Computed values

Formula; Space group; Case; Functional; Remark; Substitutional energy [eV]
Mo2Ga2C; P63/mmc; Al substituting for Ga, 1 in 16; PET-OMAD-S (machine-learned potential); -; 0.04
orthorhombic K2Te3; Pnma, #62; Cs_K defect, 1/24 substitution; r2SCAN; -; -0.01
orthorhombic ordered Sn0.4375Si0.5625; Pmm2, #25; In_Sn defect (site 6 of 7), 1/14 substitution; PBEsol; -; 0.17
orthorhombic B2Ru; Pmmn, #59; In_Ru defect, 1/8 substitution; AM05; doubtful: it includes the strain energy of another functional's geometry; 5.20
rhombohedral In14Ni3Pd3; R3m, #160; Pt_Ni defect, 1/6 substitution; PBEsol; -; -0.92
D019 WIr3; P63/mmc; Pt substituting for Ir, 1 in 18; PBEsol; -; 0.39
stannite CdCu2S4Sn; -; Si_S defect, 1/16 substitution; r2SCAN+D3(BJ)-ATM; -; 3.00
orthorhombic perovskite AlO3Sc; -; La_Sc defect, 1/8 substitution; r2SCAN; doubtful; 1.38
tetragonal BCaCuN; P4/nmm, #129; Pb_Ca defect, 1/8 substitution; HSE06; -; 4.23
HfPtSe8Sn2; -; Sb_Sn defect (site 2 of 2) in a sheet, 1/6 substitution; HSE06; doubtful: it includes the strain energy of another functional's geometry; 0.98
trigonal ordered Hf0.8Ti0.2S2; P-3m1, #164; Nb_Ti defect, 1/4 substitution; vdW-DF2; doubtful: it includes the strain energy of another functional's geometry; 1.03
trigonal ordered Rb1.5Na0.5WO4; P-3m1, #164; P_O defect (2-fold site), 1/16 substitution; PBEsol; -; 5.34
tetragonal AgCdCuGeSe4; I-4, #82; Ga_Cd defect, 1/4 substitution; PET-MAD-S 1.6 (machine-learned potential); -; 0.59
tetragonal Ga2LaPdRh; I-4m2, #119; Zn_Ga defect, 1/10 substitution; PBEsol; -; 0.65
Chevrel-phase Mo6Se8Sn; -; Sb_Sn defect, 1/4 substitution; r2SCAN; -; 0.88
cubic Ga2La5Ru3; I213, #199; Ge_Ga defect, 1/8 substitution; r2SCAN; -; -0.34